Computed values

| compound | symmetry | case | method | remark | result | expt. |
|---|---|---|---|---|---|---|
| NbMoS3Se | P3m1, No. 156 | Br on the Se site, 1 out of 4 | PBE+D3(BJ) | - | density of states within about 0.4 eV of the Fermi level 0.284 states/eV per atom | - |
| HgIn | R-3m, No. 166 | biaxially strained by +2.4% in the (0001) plane | PBEsol+D3(BJ) | - | density of states within about 0.4 eV of the Fermi level 0.424 states/eV per atom | - |
| Ta2MoWSe8 | Imm2, No. 44 | - | PBEsol | - | density of states within about 0.4 eV of the Fermi level 0.362 states/eV per atom | - |
| tetragonal VIr | - | neutral missing Ir atom, 32-atom simulation cell, +0.75% equibiaxial strain parallel to (001) | LDA | - | density of states within about 0.4 eV of the Fermi level 1.070 states/eV per atom | - |
| ZrTa5C6 | P-3m1, No. 164 | neutral missing C atom (site 1 of 3), supercell size: 48 atoms | r²SCAN | - | density of states within about 0.4 eV of the Fermi level 0.281 states/eV per atom | - |
| molybdenum phosphide (MoP) | P3m1, No. 156 | neutral missing P atom, supercell size: 36 atoms | r²SCAN+rVV10 | - | density of states within about 0.4 eV of the Fermi level 0.486 states/eV per atom | - |
| ordered Zr0.5Ti0.5Ge | Pmma, No. 51 | neutral missing Ti atom, supercell size: 32 atoms | PBEsol | - | density of states within about 0.4 eV of the Fermi level 0.566 states/eV per atom | - |
| MgAl | R-3m, No. 166 | - | r²SCAN | - | density of states within about 0.4 eV of the Fermi level 0.413 states/eV per atom | - |
| body-centered cubic potassium | - | - | WC | - | density of states within about 0.4 eV of the Fermi level 0.695 states/eV per atom | - |
| YIrAl | Imma | Zn substituting for Al, 8.33% Zn | PBE | - | density of states within about 0.4 eV of the Fermi level 0.622 states/eV per atom | - |
| HfTi2N3 | P-3m1, No. 164 | Zr on the Hf site, 1 out of 4 | r²SCAN | - | density of states within about 0.4 eV of the Fermi level 0.364 states/eV per atom | - |
| ordered Nb3Al0.5In0.5 | Pm-3, No. 200 | neutral missing Al atom, supercell size: 32 atoms | r²SCAN | - | density of states within about 0.4 eV of the Fermi level 1.159 states/eV per atom | - |
| PdAuAg6 | P4/mmm, No. 123 | neutral Au-on-Pd antisite defect, supercell size: 32 atoms | WC | - | density of states within about 0.4 eV of the Fermi level 0.249 states/eV per atom | - |
| Hf3O | R-3c, No. 167 | - | PBE | - | density of states within about 0.4 eV of the Fermi level 0.464 states/eV per atom | - |
| Ge5C | I-4m2, No. 119 | - | PBEsol | - | density of states within about 0.4 eV of the Fermi level 0.141 states/eV per atom | - |
| A15 Zr3Sn | Pm-3n, No. 223 | neutral Zr-on-Sn antisite defect, supercell size: 32 atoms | PBEsol | - | density of states within about 0.4 eV of the Fermi level 1.190 states/eV per atom | - |
| niobium indium carbide MAX phase | P6_3/mmc, No. 194 | N on the C site, 1 out of 8 | PBEsol | - | density of states within about 0.4 eV of the Fermi level 0.451 states/eV per atom | - |
| LaRh3B2 | P6/mmm | neutral La-on-Rh antisite, 36-atom cell | r²SCAN | - | density of states within about 0.4 eV of the Fermi level 0.366 states/eV per atom | - |
| Sn4S5TeSe2 | Cm, No. 8 | neutral missing S atom (site 4 of 4), supercell size: 24 atoms | LDA | - | density of states within about 0.4 eV of the Fermi level 0.160 states/eV per atom | - |
| Sn2MgO3 | Cmme, No. 67 | - | rev-vdW-DF2 | - | density of states within about 0.4 eV of the Fermi level 0.049 states/eV per atom | - |
| molybdenum mononitride (MoN) | P6_3/mmc, No. 194 | W on the Mo site (site 2 of 2), dopant: W, 25% | PBEsol | - | density of states within about 0.4 eV of the Fermi level 0.394 states/eV per atom | - |
| TaNbC2 | R-3m | - | WC | - | density of states within about 0.4 eV of the Fermi level 0.345 states/eV per atom | - |
| Pt2TiAl6 | C2/m, No. 12 | Zn on the Al site (4-fold site), 1 out of 24 | PBE | - | density of states within about 0.4 eV of the Fermi level 0.598 states/eV per atom | - |
| ThPt2 | Fd-3m | Lu substituting for Th, 1 in 8 | PBEsol | - | density of states within about 0.4 eV of the Fermi level 0.657 states/eV per atom | - |
| WC-type niobium nitride | P-6m2, No. 187 | S on the N site, dopant: S, 25% | LDA | - | density of states within about 0.4 eV of the Fermi level 0.266 states/eV per atom | - |
| Fe2Co21B6 | Fm-3m | - | r²SCAN | - | density of states within about 0.4 eV of the Fermi level 0.945 states/eV per atom; spin polarisation near the Fermi level -62.88 %; largest spin moment on one atom 3.141 μB | - |
| MnPtNi6 | Fm-3m, No. 225 | Mg on the Mn site, 1 out of 4 | PBEsol | - | density of states within about 0.4 eV of the Fermi level 1.206 states/eV per atom; spin polarisation near the Fermi level -30.65 %; net spin moment of the cell 24.87 μB; largest spin moment on one atom 3.421 μB | - |
| iron (Fe) | I4/mmm, No. 139 | biaxially strained by +3% in the (001) plane | PBE | - | density of states within about 0.4 eV of the Fermi level 0.974 states/eV per atom; spin polarisation near the Fermi level 22.93 %; largest spin moment on one atom 2.235 μB | unstrained Fe (γ (fcc)): ordered moment = 0.7 μB (for Fe, precipitates in fcc copper, 1.5-4.6 K, neutron diffraction) |
| TiRu2Al | P4/mmm, No. 123 | - | LDA | doubtful: the average over energy may be far from the value at the Fermi level itself, and can even change the other way | density of states within about 0.4 eV of the Fermi level 0.546 states/eV per atom | - |
| PtCuAl4 | R-3m, No. 166 | neutral Cu self-interstitial, supercell size: 24 atoms | r²SCAN | - | density of states within about 0.4 eV of the Fermi level 0.308 states/eV per atom | - |
| Sn5Si7 | Cm | As substituting for Si (site 2 of 7), 4.76% As | PBEsol | doubtful | density of states within about 0.4 eV of the Fermi level 0.146 states/eV per atom | - |
| Si4GeC3 | P-43m, No. 215 | B on the Ge site, 1 out of 4 | r²SCAN | doubtful | density of states within about 0.4 eV of the Fermi level 0.155 states/eV per atom | - |